## Ga5AlSn [P4/mmm], Cd substituting for Sn, 1 in 4
DFT-LDA results
remark: doubtful: it includes the strain energy of another functional's geometry
ΔE_sub: 0.00 eV

## B1 Cu1 S2 [I-42d], sodium-for-copper substitution, 1 out of 10
r2SCAN meta-GGA results
ΔE_sub: -0.52 eV

## Cu2 Hg1 S1 Si1 Te3 [Cm], arsenic-for-tellurium substitution (site 1 of 2), 1 out of 12
SOGGA results
remark: doubtful: it includes the strain energy of another functional's geometry
ΔE_sub: 0.47 eV

## Bi1 Ca2 O6 Sc1 [P21/c], tin-for-bismuth substitution, 1 out of 4
r2SCAN meta-GGA results
ΔE_sub: -0.73 eV

## Sc3 Te4 [Pbam], sulfur-for-tellurium substitution (4-fold site), 1 out of 16
DFT (PBEsol) results
ΔE_sub: -1.01 eV

## As1 Cu1 Te3 [P21], sulfur-for-arsenic substitution, 1 out of 8
DFT (PBEsol) results
ΔE_sub: 0.39 eV

## Al5 As3 In1 Sb3 [P3m1], silicon-for-antimony substitution (site 3 of 3), 1 out of 9
DFT-LDA results
remark: doubtful
ΔE_sub: 0.78 eV

## La2PtCu3Al4 [P-4m2], Si substituting for Al (site 2 of 3), 1 in 16
r2SCAN meta-GGA results
ΔE_sub: -0.20 eV

## Fe2 Te1 [P-3m1], ruthenium-for-iron substitution (10-fold site), 1 out of 16
r2SCAN meta-GGA results
remark: doubtful: it includes the strain energy of another functional's geometry
ΔE_sub: 0.38 eV

## beta-PdCu, rhenium-for-copper substitution, 1 out of 16
DFT (PBEsol) results
ΔE_sub: 0.93 eV

## Ni1 P1 Y1 [P63/mmc], iron-for-nickel substitution, 1 out of 12
HSE06 hybrid DFT results
ΔE_sub: 1.68 eV

## Al1 Co2 Ta1 [Fm-3m], scandium-for-tantalum substitution, 1 out of 8
r2SCAN meta-GGA results
ΔE_sub: -0.02 eV

## Ba3 Pd4 Zn4 [I-42m], gold-for-zinc substitution, 1 out of 12
AM05 results
remark: doubtful: it includes the strain energy of another functional's geometry
ΔE_sub: -0.32 eV

## Ba1 Li1 Sb1 [P63/mmc], sodium-for-lithium substitution, 1 out of 8
rSCAN results
remark: doubtful: it includes the strain energy of another functional's geometry
ΔE_sub: 0.48 eV

## Cu2 Mg1 Sn1 Te4 [I-42m], indium-for-tin substitution, 1 out of 4
HSE06 hybrid DFT results
remark: doubtful: it includes the strain energy of another functional's geometry
ΔE_sub: 0.01 eV

## Mo4Al3 [I4/mmm], W substituting for Mo (next to 6 Al and 8 Mo), 1 in 20
MACE-MPA-0 (machine-learned potential) results
ΔE_sub: 0.26 eV

## D019 MoCo3 [P63/mmc], V substituting for Co, 1 in 18
r2SCAN meta-GGA results
ΔE_sub: 0.03 eV

## Al1 In3 N6 Sc2 [P31m], phosphorus-for-nitrogen substitution (next to 3 In and 1 Sc), 1 out of 18
r2SCAN meta-GGA results
ΔE_sub: 1.56 eV

## ZrTiGe2O8 [P2], Si substituting for Ge (site 1 of 2), 1 in 4
HSE06 hybrid DFT results
remark: doubtful: it includes the strain energy of another functional's geometry
ΔE_sub: -2.98 eV

## NbW3Se8 [Imm2], Sb substituting for W (site 1 of 2), 1 in 6
rVV10 results
ΔE_sub: 3.11 eV

## ordered W0.75Mo0.25Se1.5Te0.5 [Pmm2], antimony-for-tellurium substitution, 1 out of 4
rev-vdW-DF2 results
remark: doubtful: the cell isn't fully relaxed
ΔE_sub: 1.23 eV

## scandium orthovanadate [Cmcm], titanium-for-vanadium substitution, 1 out of 6
vdW-DF-C09 results
remark: doubtful: it includes the strain energy of another functional's geometry
ΔE_sub: 1.09 eV

## Pd6 Sb2 Si1 [P31m], lead-for-antimony substitution, 1 out of 12
HSE06 hybrid DFT results
ΔE_sub: 0.17 eV

## Ba5SrMg4 [P4/mmm], Li substituting for Mg (site 1 of 2), 1 in 16
vdW-DF3-opt1 results
remark: doubtful: it includes the strain energy of another functional's geometry
ΔE_sub: 0.27 eV

## Fe3Si [Fm-3m], Ni substituting for Si, 1 in 8
r2SCAN meta-GGA results
ΔE_sub: 1.00 eV

## α-tungstic oxide [P4/ncc], cobalt-for-tungsten substitution, 1 out of 8
DFT (PBEsol) results
ΔE_sub: 8.95 eV

## Cu1 Sb2 Ti5 [C2/c], lithium-for-copper substitution, 1 out of 4
DFT (PBEsol) results
ΔE_sub: 1.26 eV

## RbCu2Br3 [Cmcm], S substituting for Br (4-fold site), 1 in 12
WC results
remark: doubtful: it includes the strain energy of another functional's geometry
ΔE_sub: 0.37 eV

## Cs2ZrBr5I [I4mm], K substituting for Cs, 1 in 8
DFT (PBEsol) results
ΔE_sub: 0.46 eV

## MgCdHg2Te4 [P-42m], Al substituting for Cd, 1 in 4
r2SCAN meta-GGA results
remark: doubtful
ΔE_sub: 0.79 eV

## orthorhombic calcium titanium trioxide [Pnma], scandium-for-calcium substitution, 1 out of 8
HSE06 hybrid DFT results
ΔE_sub: 0.11 eV

## cinnabar CdTe [P3121], Cl substituting for Te, 1 in 12
DFT (PBEsol) results
remark: doubtful
ΔE_sub: -0.05 eV